We ran GGA-PBEsol on Ag1 Pd2 Sn4 in R-3m (remark: without LO-TO splitting) and found that its highest Γ-point phonon frequency is 190 cm⁻¹.
We ran PET-OMat-S (machine-learned potential) on Au1 Cu2 Zn1 in Pmmm (remark: without LO-TO splitting) and found that its highest Γ-point phonon frequency is 199 cm⁻¹.
When Be2 Li1 Na1 P2 in P-3m1 is calculated with MACE-MPA-0+D3(BJ) (machine-learned potential) (remark: without LO-TO splitting), the highest Γ-point phonon frequency is 642 cm⁻¹.
When V2NiSi2 in C2/m is calculated with GGA-PBEsol (remark: without LO-TO splitting), the highest Γ-point phonon frequency is 498 cm⁻¹.
We ran GGA-PBEsol on Cd1 Pb2 Sn1 Te4 in P4mm (remark: without LO-TO splitting) and found that its highest Γ-point phonon frequency is 118 cm⁻¹.
We ran r²SCAN on Cu3 Si1 Ti2 in P6_3/mmc (remark: without LO-TO splitting) and found that its highest Γ-point phonon frequency is 401 cm⁻¹.
We ran GGA-PBEsol on Au1 Mg4 Pd3 in R-3m (remark: without LO-TO splitting) and found that its highest Γ-point phonon frequency is 289 cm⁻¹.
When Cr4 S8 Sn1 in F-43m is calculated with MACE-MPA-0 (machine-learned potential) (remark: without LO-TO splitting), the highest Γ-point phonon frequency is 331 cm⁻¹.